formula, system, theory, remark, result
low quartz (SiO2), "F_O–V_Si center, charge 0, C1 symmetry, local vibrational mode: the highest of 2, mainly a stretch of O-O, in a phonon gap", RPBE at r²SCAN's lattice, "its lab check passed, but had no case like this", mode frequency (harmonic) 908 cm-1
the reaction CH3C(CH2)(O)C(CH)CH2* → CH3C(CH)(O)C(CH)CH2* + H* on Ru(10-11), -, harmonic transition-state theory on rev-vdW-DF2, this method missed its lab check on barriers, "log₁₀ of the forward rate constant k_f (s⁻¹) at 200 °C 7.5; log₁₀ of the forward rate constant k_f (s⁻¹) at 300 °C 8.5; log₁₀ of the forward rate constant k_f (s⁻¹) at 400 °C 9.2; lg(k_rev/s⁻¹) at 300 °C, site-normalised, unit coverages 7.4"